Simulation summary

r2SCAN+rVV10 with HSE06 band edges predicts that hexagonal Co (10-10) on a KYS2 (10-11) substrate (remark: this method failed a lab check: a barrier's change between two metals on one substrate) has an n-type Schottky barrier of 0.95 eV and a p-type Schottky barrier of 2.30 eV.